Simulation summary

* barium silver indium germanide BaAgIn2Ge (space group Imm2, No. 44): DFT (PBEsol) formation energy -0.4 eV per atom